formula, space group, case, method, result
C3Hf5N3Ti, #156, "O_N defect (site 2 of 3), 1 of 9 replaced", HSE06, N(E) within ~0.4 eV of EF 0.207 states/eV per atom
(010)-oriented Ba2PSbSn surface, #11, film thickness 4.6 Å, PBEsol, surface energy σ 0.48 J m-2